Computed values

| Formula | System | Theory | Result |
|---|---|---|---|
| gaseous GaCl2(hmds) | name: (bis(trimethylsilyl)amido)dichlorogallium | ωB97X-D3(BJ) | Hirshfeld charge on Ga 0.53 e; Hirshfeld charge on each Cl atom -0.21 e; Hirshfeld charge on the hexamethyldisilazide ligand -0.11 e |
| gaseous Ga(NH2)(NHtBu)2⁺ | doublet, cation of: amidobis(tert-butylamido)gallium | ωB97X-D3(BJ) | Hirshfeld charge on Ga 0.61 e; Hirshfeld charge of the amido ligand -0.10 e; least positive Hirshfeld charge on one tert-butylamido ligand 0.00 e; most positive Hirshfeld charge on one tert-butylamido ligand 0.49 e; Hirshfeld spin population on the Ga atom 0.03; Hirshfeld spin density on the amido ligand 0.01 |